Ni2ZnAl (Fm-3m); r2SCAN; mean Bader basin volume (Ni) 14.7 Å³; mean Bader basin volume (Zn) 11.2 Å³; mean Bader basin volume (Al) 6.1 Å³
Ba2HIO6 (Cm); r2SCAN shifted to the HSE06 gap; onset of direct absorption at 1 per μm 4.89 eV; calculated onset above band gap 0.65 eV; onset of direct absorption at 10 per μm 5.53 eV; direct absorption at 589 nm 0.00 per μm; efficiency of an ideal solar cell 0.5 μm thick by direct absorption 0.0 %